Calculated properties

Task: estimate the r²SCAN + T-matrix and Boltzmann transport result for Co on Si's site in 4H-SiC in P63mc (4H polytype, hexagonal (h) Si site, charge -2, 3 unpaired electrons, no free-carrier scattering, 1e20 defects/cm³, averaged over directions) (remark: this method missed its lab check on dopants that give free carriers; the defect's scattering is probably a little low; leaves out scattering by the defect's spin or reorientation).
Answer: lattice thermal conductivity at 200 K 383 W/(m K), lattice thermal conductivity at 400 K 150 W/(m K) and lattice thermal conductivity at 600 K 99.8 W/(m K)

Q: What does PBEsol (partly with r²SCAN force constants) + T-matrix and Boltzmann transport give for Se on As's site in cubic BAs in F-43m (charge +1, no free-carrier scattering, 1e20 defects/cm³) (remark: the same calculation in r2SCAN missed its lab check on dopants that give free carriers)?
A: The lattice thermal conductivity at 200 K is 1050 W/(m K), the lattice thermal conductivity at 400 K is 557 W/(m K) and the lattice thermal conductivity at 600 K is 327 W/(m K).

Q: What does PBEsol (partly with r²SCAN force constants) + T-matrix and Boltzmann transport give for Si on the N site (Si_N) in zinc-blende boron nitride (defect density 1e20 cm-3, +2 charge state, 3 unpaired spins, electron-phonon scattering not included) (remark: the same calculation in r2SCAN missed its lab check on dopants that give free carriers; the defect's scattering is probably a little low; leaves out scattering by the defect's spin or reorientation; from a small supercell, whose images affect the defect strongly)?
A: The lattice thermal conductivity at 200 K is 820 W/(m K), the lattice thermal conductivity at 400 K is 328 W/(m K) and the lattice thermal conductivity at 600 K is 259 W/(m K).

Task: estimate the PBEsol (partly with r²SCAN force constants) + T-matrix and Boltzmann transport result for Hg on Ga's site in wurtzite GaN in P63mc (charge -1, no free-carrier scattering, 1e20 defects/cm³, averaged over directions) (remark: the same calculation in r2SCAN missed its lab check on dopants that give free carriers; the defect's scattering is probably a little low; from a small supercell, whose images affect the defect strongly).
Answer: lattice thermal conductivity at 200 K 117 W/(m K), lattice thermal conductivity at 400 K 72.8 W/(m K) and lattice thermal conductivity at 600 K 54.0 W/(m K)

Task: estimate the r²SCAN + T-matrix and Boltzmann transport result for Ca on the Al site (Ca_Al) in alpha-alumina (-1 charge state, 1 × 10²⁰ defects per cm³, excluding scattering by free carriers, isotropic average) (remark: this method missed its lab check on dopants that give free carriers; the defect's scattering is probably a little low).
Answer: lattice thermal conductivity at 200 K 54.2 W/(m K), lattice thermal conductivity at 400 K 23.0 W/(m K) and lattice thermal conductivity at 600 K 15.4 W/(m K)

Task: estimate the r²SCAN + T-matrix and Boltzmann transport result for Er on the Zn site (Er_Zn) in wurtzite zinc oxide (+1 charge state, 1 × 10²⁰ defects per cm³, excluding scattering by free carriers, isotropic average) (remark: this method missed its lab check on dopants that give free carriers; the defect's scattering is probably a little low).
Answer: lattice thermal conductivity at 200 K 36.6 W/(m K), lattice thermal conductivity at 400 K 20.7 W/(m K) and lattice thermal conductivity at 600 K 14.1 W/(m K)

Q: What does PBEsol (partly with r²SCAN force constants) + T-matrix and Boltzmann transport give for Sb on Mg's site in MgO in Fm-3m (charge +3, no free-carrier scattering, 1e20 defects/cm³) (remark: the same calculation in r2SCAN missed its lab check on dopants that give free carriers; the defect's scattering is probably a little low)?
A: The lattice thermal conductivity at 200 K is 49.5 W/(m K), the lattice thermal conductivity at 400 K is 28.3 W/(m K) and the lattice thermal conductivity at 600 K is 19.4 W/(m K).

Q: What does r²SCAN + T-matrix and Boltzmann transport give for As on the In site (As_In) in cubic indium phosphide in F-43m (+2 charge state, 1 × 10²⁰ defects per cm³, excluding phonon scattering by free carriers) (remark: this method missed its lab check on dopants that give free carriers; the defect's scattering is probably a little low)?
A: The lattice thermal conductivity at 200 K is 46.8 W/(m K), the lattice thermal conductivity at 400 K is 25.0 W/(m K) and the lattice thermal conductivity at 600 K is 16.6 W/(m K).

Q: What does r²SCAN + T-matrix and Boltzmann transport give for a N interstitial defect (N_i) in c-silicon (uncharged, spin moment 1 μB per defect, 1e20 defects per cm³) (remark: this method missed its lab check; leaves out scattering by the defect's spin or reorientation)?
A: The lattice thermal conductivity at 200 K is 160 W/(m K), the lattice thermal conductivity at 400 K is 75.3 W/(m K) and the lattice thermal conductivity at 600 K is 50.8 W/(m K).

Task: estimate the HSE06 (partly with r²SCAN force constants) + T-matrix and Boltzmann transport result for Se on the As site (Se_As) in zinc-blende aluminum arsenide (+1 charge state, 1 × 10²⁰ defects per cm³, excluding phonon scattering by free carriers) (remark: the same calculation in r2SCAN missed its lab check on dopants that give free carriers; the defect's scattering is probably a little low; the change in the bonds probably reaches beyond the atoms calculated).
Answer: lattice thermal conductivity at 200 K 142 W/(m K), lattice thermal conductivity at 400 K 62.6 W/(m K) and lattice thermal conductivity at 600 K 38.3 W/(m K)

Task: estimate the HSE06 (partly with r²SCAN force constants) + T-matrix and Boltzmann transport result for vanadium on the Si site in β-silicon nitride (isotropic average, defect density 1e20 cm-3, -1 charge state, 2 unpaired spins, electron-phonon scattering not included) (remark: the same calculation in r2SCAN missed its lab check on dopants that give free carriers; the defect's scattering is probably a little low; leaves out scattering by the defect's spin or reorientation; this method makes the pure crystal's conductivity far too high).
Answer: lattice thermal conductivity at 200 K 121 W/(m K), lattice thermal conductivity at 400 K 67.2 W/(m K) and lattice thermal conductivity at 600 K 48.4 W/(m K)

Task: estimate the HSE06 (partly with r²SCAN force constants) + T-matrix and Boltzmann transport result for La on the Zn site (La_Zn) in ZnInGaO4 (indium gallium zinc oxide) in R3m (ordered approximant, 1e20 defects/cc, each with charge +1, excl. free-carrier scattering, directional avg.) (remark: the same calculation in r2SCAN missed its lab check on dopants that give free carriers; the defect's scattering is probably a little low; the real, disordered material conducts heat much less well).
Answer: lattice thermal conductivity at 200 K 22.7 W/(m K), lattice thermal conductivity at 400 K 11.7 W/(m K) and lattice thermal conductivity at 600 K 8.10 W/(m K)

Q: What does PBEsol (partly with r²SCAN force constants) + T-matrix and Boltzmann transport give for Sc on the Al site (Sc_Al) in w-aluminum nitride (charge state 0, defect concentration 1×10²⁰ cm⁻³, orientational average) (remark: the same calculation in r2SCAN missed its lab check)?
A: The lattice thermal conductivity at 200 K is 290 W/(m K), the lattice thermal conductivity at 400 K is 138 W/(m K) and the lattice thermal conductivity at 600 K is 92.0 W/(m K).

Task: estimate the r²SCAN + T-matrix and Boltzmann transport result for O on the P site (O_P) in zinc-blende aluminum phosphide (defect charge +1, O in a relaxed off-site position, scattering by free carriers excluded, 1e20 defects per cm³) (remark: this method missed its lab check on dopants that give free carriers; the defect's scattering is probably a little low).
Answer: lattice thermal conductivity at 200 K 72.3 W/(m K), lattice thermal conductivity at 400 K 40.4 W/(m K) and lattice thermal conductivity at 600 K 28.9 W/(m K)

Q: What does HSE06 (partly with r²SCAN force constants) + T-matrix and Boltzmann transport give for interstitial Li in wurtzite BeO in P63mc (charge +1, no free-carrier scattering, 1e20 defects/cm³, averaged over directions) (remark: the same calculation in r2SCAN missed its lab check on dopants that give free carriers; the defect's scattering is probably a little low)?
A: The lattice thermal conductivity at 200 K is 467 W/(m K), the lattice thermal conductivity at 400 K is 183 W/(m K) and the lattice thermal conductivity at 600 K is 119 W/(m K).

Q: What does HSE06 (partly with r²SCAN force constants) + T-matrix and Boltzmann transport give for W on the In site (W_In) in bixbyite indium oxide (In site with C2 symmetry, charge state +3, free-carrier scattering neglected, defect concentration 1 × 10²⁰ cm⁻³) (remark: the same calculation in r2SCAN missed its lab check on dopants that give free carriers; the defect's scattering is probably a little low)?
A: The lattice thermal conductivity at 200 K is 15.3 W/(m K), the lattice thermal conductivity at 400 K is 7.72 W/(m K) and the lattice thermal conductivity at 600 K is 5.48 W/(m K).

Q: What does PBEsol (partly with r²SCAN force constants) + T-matrix and Boltzmann transport give for Pd on C's site in C in Fd-3m (charge -1, 3 unpaired electrons, no free-carrier scattering, 1e20 defects/cm³) (remark: the same calculation in r2SCAN missed its lab check on dopants that give free carriers; leaves out scattering by the defect's spin or reorientation; from a small supercell, whose images affect the defect strongly)?
A: The lattice thermal conductivity at 200 K is 685 W/(m K), the lattice thermal conductivity at 400 K is 467 W/(m K) and the lattice thermal conductivity at 600 K is 411 W/(m K).

Q: What does PBEsol (partly with r²SCAN force constants) + T-matrix and Boltzmann transport give for interstitial Li in diamond-cubic Ge in Fd-3m (charge +1, no free-carrier scattering, 1e20 defects/cm³) (remark: the same calculation in r2SCAN missed its lab check on dopants that give free carriers; the host's gap nearly or wholly closes in this functional)?
A: The lattice thermal conductivity at 200 K is 70.2 W/(m K), the lattice thermal conductivity at 400 K is 33.4 W/(m K) and the lattice thermal conductivity at 600 K is 21.2 W/(m K).

Q: What does HSE06 (partly with r²SCAN force constants) + T-matrix and Boltzmann transport give for Sc on the Sn site (Sc_Sn) in tetragonal rutile tin dioxide (-1 charge state, 1 × 10²⁰ defects per cm³, excluding scattering by free carriers, isotropic average) (remark: the same calculation in r2SCAN missed its lab check on dopants that give free carriers; the defect's scattering is probably a little low)?
A: The lattice thermal conductivity at 200 K is 68.0 W/(m K), the lattice thermal conductivity at 400 K is 30.9 W/(m K) and the lattice thermal conductivity at 600 K is 19.9 W/(m K).

Task: estimate the r²SCAN + T-matrix and Boltzmann transport result for Sb on the P site (Sb_P) in zinc-blende gallium phosphide (charge state 0, 1×10²⁰ defects per cm³) (remark: this method missed its lab check).
Answer: lattice thermal conductivity at 200 K 60.2 W/(m K), lattice thermal conductivity at 400 K 32.4 W/(m K) and lattice thermal conductivity at 600 K 22.8 W/(m K)

Task: estimate the PBEsol (partly with r²SCAN force constants) + T-matrix and Boltzmann transport result for interstitial O in zinc-blende GeSi in F-43m (ordered model, neutral, 1e20 defects/cm³) (remark: the same calculation in r2SCAN missed its lab check; from a small supercell, whose images affect the defect strongly; the real, disordered material conducts heat much less well; rough, as an atom is too loosely held to be harmonic).
Answer: lattice thermal conductivity at 200 K 91.0 W/(m K), lattice thermal conductivity at 400 K 49.6 W/(m K) and lattice thermal conductivity at 600 K 34.6 W/(m K)

Task: estimate the HSE06 (partly with r²SCAN force constants) + T-matrix and Boltzmann transport result for F on the P site (F_P) in zinc-blende boron phosphide (neutral charge state, relaxed off-site F, defect density 1e20 cm^-3) (remark: the same calculation in r2SCAN missed its lab check; from a small supercell, whose images affect the defect strongly).
Answer: lattice thermal conductivity at 200 K 223 W/(m K), lattice thermal conductivity at 400 K 111 W/(m K) and lattice thermal conductivity at 600 K 83.1 W/(m K)

Q: What does r²SCAN + T-matrix and Boltzmann transport give for Bi on the As site (Bi_As) in zinc-blende gallium arsenide in F-43m (charge state 0, 1×10²⁰ defects per cm³) (remark: this method missed its lab check)?
A: The lattice thermal conductivity at 200 K is 33.3 W/(m K), the lattice thermal conductivity at 400 K is 18.9 W/(m K) and the lattice thermal conductivity at 600 K is 13.2 W/(m K).

Task: estimate the PBEsol (partly with r²SCAN force constants) + T-matrix and Boltzmann transport result for H on O's site in monoclinic HfO2 in P21/c (threefold O site, charge -1, H relaxed off the site, no free-carrier scattering, 1e20 defects/cm³, averaged over directions) (remark: the same calculation in r2SCAN missed its lab check on dopants that give free carriers; the defect's scattering is probably a little low; the change in the bonds probably reaches beyond the atoms calculated; the host's anharmonic force constants fit less well than usual; rough, as an atom is too loosely held to be harmonic).
Answer: lattice thermal conductivity at 200 K 14.7 W/(m K), lattice thermal conductivity at 400 K 7.87 W/(m K) and lattice thermal conductivity at 600 K 5.59 W/(m K)